Computed values

When BeCdHgSe₃ [P3m1, #156] (+1% (0001) biaxial strain, out-of-plane dimension fixed) is calculated with GLLB-SC, the electron effective mass is 0.09 m_0. When C₁₈H₁₀F₃NO₆S₄ [P1̄, #2] (under an applied pressure of 3 GPa) is calculated with optPBE-vdW (remark: doubtful), the electron effective mass is 6.05 m_0. We ran DFT (LDA) on Pb₂CdS₂Se [C2/m, #12] (remark: doubtful: the gap is so narrow that the bands may be inverted) and found that its electron effective mass is 0.16 m_0. When Hg2Cd3Se4Te [Imm2] is calculated with AK13, the electron effective mass is 0.12 m_0. When CsHgN₃O₆ [R3, #146] is calculated with hybrid DFT (HSE06) (remark: doubtful: two programs disagree under PBEsol), the electron effective mass is 0.43 m_0. We ran DFT (r2SCAN) on ordered Ba₀.₅Sr₀.₅ZrO₃ [I4̄2m, #121] and found that its electron effective mass is 0.70 m_0. When Pb₃Sn₂CdS₆ [C2/m, #12] is calculated with hybrid DFT (HSE06), the electron effective mass is 0.17 m_0. We ran SCAN on RaMnTeO₆ [P312, #149] (under an applied pressure of 2 GPa) and found that its electron effective mass is 0.97 m_0. We ran r2SCAN+D3(BJ)-ATM on carbon dioxide [Pbcn, #60] (under an applied pressure of 4.5 GPa) and found that its electron effective mass is 0.81 m_0. We ran DFT (LDA) on caesium silver bismuth bromide [Fm3̄m, #225] and found that its electron effective mass is 0.27 m_0. When C₂N₄O₄S₃ [C2/c, #15] is calculated with r2SCAN+D3(BJ) (remark: doubtful), the electron effective mass is 3.43 m_0. We ran AM05 on Mg₃La₂LuN₃O₃ [C2/m, #12] and found that its electron effective mass is 0.31 m_0.